First-principles data

When tetragonal Na$_{2}$CdGeS$_{4}$ (I-42m) is calculated with GGA-PBEsol, the E$_{form}$ is -0.79 eV per atom.
We ran r2SCAN+D3(BJ)-ATM on RbSc2Br7 (Cmmm) and found that its E$_{form}$ is -2.06 eV per atom.